[LAK on r²SCAN geometries] a-InGaZnO (In:Ga:Zn = 10:1:1), defects: none (remark: such values missed their lab check, which had only other elements; a learned potential made the glass): mean size of the quadrupole coupling C_Q of ¹¹⁵In (mean over 7 quenched samples) = 199 MHz, mean size of the quadrupole coupling C_Q of ¹¹⁵In (lowest of 7 quenched samples) = 189 MHz, mean size of the quadrupole coupling C_Q of ¹¹⁵In (highest of 7 quenched samples) = 211 MHz, scatter (1σ) of the mean size of the quadrupole coupling C_Q of ¹¹⁵In (over 7 quenched samples) = 8 MHz